According to HSE06 with spin–orbit coupling, the AlAsP (P content 62.5%)/InAlP (In content 12.5%) interface, coherently strained to (001)-oriented GaAs has a conduction band offset of In0.125Al0.875P with respect to AlAs0.375P0.625 of -0.0416 eV, a valence band offset of AlAs0.375P0.625 with respect to In0.125Al0.875P of 0.0952 eV, a theoretical energy gap of AlAs0.375P0.625 of 1.90 eV and a theoretical energy gap of In0.125Al0.875P of 1.95 eV. At the r2SCAN+rVV10 level, CuZn(110) on top of MgO(001) shows an interfacial distance of 2.70 Å. According to r2SCAN+rVV10 with HSE06 band edges, Fm-3m KCl(100) on Fm-3m SnTe(100) has a valence band offset of KCl with respect to SnTe of -3.91 eV and a conduction band offset of KCl with respect to SnTe of 2.43 eV. At the r2SCAN+rVV10 level, a TiTe2(0001) [P-3m1]/Bi2Te3(0001) [R-3m] junction shows a shortest interatomic distance across the interface of 3.65 Å.